## orthorhombic La2Ir (Pnma)
DFT-r2SCAN results
average interband dielectric loss factor ε″ over the 800–2500 nm band: 32

## tetragonal Pd7AgTe2 (I4/mmm)
DFT-r2SCAN results
average interband dielectric loss factor ε″ over the 800–2500 nm band: 40